DFT results

Experimentally, SbTeI (phase not stated) has an optical gap of 1.25 eV (along c, light polarised E parallel to c). HSE06 predicts that SbTeI (P3m1) has a calculated band gap of 1.22 eV.

HSE06 predicts that TlAgZn$_{3}$Te$_{5}$ (No. 1) has a calculated band gap of 1.06 eV.

r²SCAN+U predicts that Ba$_{4}$Co$_{2}$O$_{3}$(PO$_{4}$)$_{2}$ (No. 166) has a calculated band gap of 3.02 eV.

DD-RSH-CAM gives Na$_{5}$Li(O$_{2}$)$_{3}$ (No. 189) a calculated band gap of 6.74 eV.